Computed values

transition-state theory on r2SCAN+rVV10 predicts that the reaction [CO2]H* + RuO4 → [CO2]ORuO2(OH)* at a full inhibitor layer of HCOOH (bound by HCOOH + OH* → CHO2* + H2O; 4.1 per nm²), less one molecule per cell, on amorphous SiO2 with 4.1 OH per 100 Å² of surface (1.45 nm² cell, gas at 10 Pa) (remark: not checked against measurements; one patch of a glass that a learned potential made; the reference layer relaxed to a lower form; the slab has a lower form; with estimated vibrations) has a log10 of the net rate per site in s⁻¹, ignoring competing reactions (150 °C) of -1.5, a log10 of the net rate per site in s⁻¹, ignoring competing reactions (250 °C) of -1.2 and a log10 of the net rate per site in s⁻¹, ignoring competing reactions (350 °C) of -0.9.
transition-state theory on rev-vdW-DF2//r2SCAN+rVV10 predicts that the reaction O-H* + HfCp2Cl2 → O-Hf(C5H5)Cl2* + CpH (HfCp2Cl2 = dichlorobis(cyclopentadienyl)hafnium) at a full inhibitor layer of (dimethylamino)trimethylsilane (bound by SiMe3(NMe2) + H* → SiC3H9* + C2H7N; 2.5 per nm²), less one molecule per cell, on amorphous HfO2 with 6.7 OH per 100 Å² of surface (1.19 nm² cell, gas at 10 Pa) (remark: not checked against measurements; from a constrained structure, not a true saddle; one patch of a glass that a learned potential made; other bonds change too; with estimated vibrations) has a log10 of the net rate per site in s⁻¹, ignoring competing reactions (150 °C) of -21.3, a log10 of the net rate per site in s⁻¹, ignoring competing reactions (250 °C) of -17.7 and a log10 of the net rate per site in s⁻¹, ignoring competing reactions (350 °C) of -15.2.
transition-state theory on r2SCAN+rVV10 gives the reaction [C2F3O2]* + HfCp(NMe2)3 → NMe2* + [C2F3O2]Hf(C5H5)(NMe2)2* (HfCp(NMe2)3 = (cyclopentadienyl)tris(dimethylamido)hafnium) at a full inhibitor layer of CF3COOH (bound by CF3COOH → C2O2F3* + ½ H2; 6.3 per nm²) on bare ruthenium(0001) (1.57 nm² cell, gas at 10 Pa) (remark: not checked against measurements; a surface atom is drawn up, over an unknown barrier; from a constrained structure, not a true saddle; the adsorbed precursor is ionized, so this holds only at about one per cell; the final products' energy is unknown; with estimated vibrations) a log10 of the net rate per site in s⁻¹, ignoring competing reactions (150 °C) of -90.1, a log10 of the net rate per site in s⁻¹, ignoring competing reactions (250 °C) of -74.2 and a log10 of the net rate per site in s⁻¹, ignoring competing reactions (350 °C) of -63.4.
transition-state theory on ωB97M-V//r2SCAN+rVV10 predicts that the reaction Mo(CO)6 → MoC6O6(NH2)* (in which the surface's Si-N bond parts, with what it took from the surface in brackets) at a full inhibitor layer of HCOOH (bound by HCOOH + NH2* → CHO2* + NH3; 4.3 per nm²), less one molecule per cell, on amorphous Si3N4 film surface with NH2 and NH site densities of 4.3 and 4.3 nm⁻², respectively (1.16 nm² cell, gas at 10 Pa) (remark: not checked against measurements; an unconfirmed saddle; its edge-sharing tetrahedra may be unusually reactive; one patch of a glass that a learned potential made; the slab has a lower form; with estimated vibrations) has a log10 of the net rate per site in s⁻¹, ignoring competing reactions (150 °C) of -13.3, a log10 of the net rate per site in s⁻¹, ignoring competing reactions (250 °C) of -11.1 and a log10 of the net rate per site in s⁻¹, ignoring competing reactions (350 °C) of -9.7.